Calculated properties

r²SCAN+rVV10 gives La4RhAsTe2 (P2/m) a DOS at E_F with SOC of 0.71 per eV per atom.

DFT (r2SCAN) predicts that MgPtAl (P-62m) has a DOS at E_F with SOC of 0.31 per eV per atom and a cohesive energy E_c including the spin-orbit interaction of 4.35 eV per atom.

DFT (r2SCAN) gives Bi₁₂O₁₆(PO₄) (I23, cubic) a DOS at E_F with SOC of 0.17 per eV per atom.

DFT (r2SCAN) predicts that ZnMnHfS₄ (Imma, orthorhombic) has a DOS at E_F with SOC of 0.04 per eV per atom and a cohesive energy E_c including the spin-orbit interaction of 4.53 eV per atom.

DFT (r2SCAN) gives Pt₃Ag₂ (I4/mmm, tetragonal) a DOS at E_F with SOC of 1.10 per eV per atom.

DFT (r2SCAN) predicts that Ti₂FeIr₂CuIn₂ (P4̄m2, tetragonal) has a DOS at E_F with SOC of 0.55 per eV per atom.

r²SCAN+rVV10 predicts that K₅ZnO₂Te (P4/mmm, tetragonal) has a DOS at E_F with SOC of 0.10 per eV per atom.

DFT (r2SCAN) predicts that Y₅IrAu₄ (P4/mmm, tetragonal) has a DOS at E_F with SOC of 0.54 per eV per atom.

DFT (r2SCAN) predicts that HfCo6Al5 (Cmmm) has a DOS at E_F with SOC of 0.24 per eV per atom and a cohesive energy E_c including the spin-orbit interaction of 4.82 eV per atom.

DFT (r2SCAN) gives YPt₂O₄ (I4₁/a, tetragonal) a DOS at E_F with SOC of 0.22 per eV per atom and a cohesive energy E_c including the spin-orbit interaction of 5.51 eV per atom.

r²SCAN+U predicts that BiNiO3 (R-3) has a DOS at E_F with SOC of 0.26 per eV per atom.

DFT (r2SCAN) gives Hf5Ru4Cu (P4/mmm) a DOS at E_F with SOC of 0.33 per eV per atom and a cohesive energy E_c including the spin-orbit interaction of 6.56 eV per atom.

DFT (r2SCAN) gives NpAu₂Si₂ (I4/mmm, tetragonal) a DOS at E_F with SOC of 0.26 per eV per atom.

DFT (r2SCAN) predicts that HfTa₂Fe₃ (P4/mmm, tetragonal) has a DOS at E_F with SOC of 0.56 per eV per atom and a cohesive energy E_c including the spin-orbit interaction of 5.90 eV per atom.

DFT (r2SCAN) predicts that Sr₂PtSn₆ (Amm2, orthorhombic) has a DOS at E_F with SOC of 0.38 per eV per atom.

r²SCAN+rVV10 gives Ag₂SbSeS₂ (Cmc2₁, orthorhombic) a DOS at E_F with SOC of 0.39 per eV per atom.

DFT (r2SCAN) predicts that Zr₆SnBi (Amm2, orthorhombic) has a DOS at E_F with SOC of 0.66 per eV per atom.

DFT (r2SCAN) predicts that Hf₅B₆ (Cmmm, orthorhombic) has a DOS at E_F with SOC of 0.31 per eV per atom and a cohesive energy E_c including the spin-orbit interaction of 6.97 eV per atom.

DFT (r2SCAN) gives Ag4Au3Zn4 (Imm2) a DOS at E_F with SOC of 0.24 per eV per atom.

DFT (r2SCAN) gives Ti₃Ta (Pmm2, orthorhombic) a DOS at E_F with SOC of 1.15 per eV per atom and a cohesive energy E_c including the spin-orbit interaction of 5.29 eV per atom.

DFT (r2SCAN) gives Pt2ZnAl3 (Pmc21) a DOS at E_F with SOC of 0.17 per eV per atom and a cohesive energy E_c including the spin-orbit interaction of 4.57 eV per atom.

DFT (r2SCAN) predicts that hexagonal PuAl₃ has a DOS at E_F with SOC of 0.78 per eV per atom.

DFT (r2SCAN) predicts that V₂Au₃Sb₄ (P6₃/mmc, hexagonal) has a DOS at E_F with SOC of 0.38 per eV per atom.

DFT (r2SCAN) predicts that LaPt₄Al (Cmmm, orthorhombic) has a DOS at E_F with SOC of 0.29 per eV per atom and a cohesive energy E_c including the spin-orbit interaction of 5.73 eV per atom.

DFT (r2SCAN) gives BaHfIr (P4/nmm, tetragonal) a DOS at E_F with SOC of 0.99 per eV per atom.

DFT (r2SCAN) gives BaAuAl2Si (I4mm) a DOS at E_F with SOC of 0.30 per eV per atom.

DFT (r2SCAN) predicts that Y₄Ni₃Au (Pmm2, orthorhombic) has a DOS at E_F with SOC of 0.68 per eV per atom.

DFT (r2SCAN) gives Cs₇Au₄F (C2/m, monoclinic) a DOS at E_F with SOC of 0.56 per eV per atom.

DFT (r2SCAN) predicts that Ta₄WIr₅ (P4/mmm, tetragonal) has a DOS at E_F with SOC of 0.70 per eV per atom and a cohesive energy E_c including the spin-orbit interaction of 7.53 eV per atom.

DFT (r2SCAN) predicts that Mg6GaSn2 (Immm) has a DOS at E_F with SOC of 0.29 per eV per atom.

DFT (r2SCAN) gives La₃PtCu₃ (Imm2, orthorhombic) a DOS at E_F with SOC of 0.84 per eV per atom and a cohesive energy E_c including the spin-orbit interaction of 4.50 eV per atom.

DFT (r2SCAN) predicts that BaSr₂Au (R3̄m, rhombohedral) has a DOS at E_F with SOC of 0.46 per eV per atom.